Computed values

* H₂SO₄-induced splitting of Ge(OH)₃-OGe(OH)₃ (GeO₂ model cluster) at its Ge–O bond under aqueous conditions, extra explicit H2O: 3, etchant: 1 mol/L, preassociated, mechanism: associative: r2SCAN-D4/SMD//B3LYP-D4 (remark: this method missed its lab check) overall free-energy barrier ΔG‡ (25 °C, largest climb from the reactants or any earlier minimum) 26.7 kJ mol⁻¹, log10(k_Eyring/s⁻¹) per bond at 25 °C with 1 mol/L pre-associated etchant 8.1
* oxidation of the Ge–H bond in GeH₃-H by HO₂⁻ in water, 3 extra explicit waters, c(etchant) = 1 mol/L, oxidation in one step: ωB97M-V/SMD//B3LYP-D4 (remark: this method missed its lab check; probably too high, as this functional overestimates saddles with a long O-O bond; ωB97M-V's barriers for Ge and SiGe are far above those from measured etch rates) overall free-energy barrier ΔG‡ (25 °C, largest climb from the reactants or any earlier minimum) 139.6 kJ mol⁻¹, common logarithm of the transition-state theory (TST) rate per bond per second in 1 molar etchant at 25 °C -11.7, log10 k_Eyring (second order, per bond, k in L mol⁻¹ s⁻¹, dilute limit, 25 °C) -11.7
* H loss from C₂H₅* to give CH₃CH* and H* on the Si-terminated (10-11) facet of hexagonal-phase MoSi₂: RPBE//rev-vdW-DF2 (remark: not checked against measurements) ΔE of reaction with adsorbates at infinite separation 0.03 eV
* wurtzite GaN co-doped with Mg (25% of cation sites) and Zr (25% of cation sites), unstressed single-domain crystal, disorder represented by a single Ga₂₄Mg₁₂Zr₁₂N₄₈ quasirandom cell: DFT-LDA (remark: the same calculation in r2SCAN+rVV10 missed its lab check) 33 component of the piezoelectric strain tensor d 39.2 pm/V, 31 component of the piezoelectric strain tensor d -13.7 pm/V, 15 component of the piezoelectric strain tensor d -4.1 pm/V, film piezoelectric modulus d33,f under substrate clamping, along c 18.72 pm/V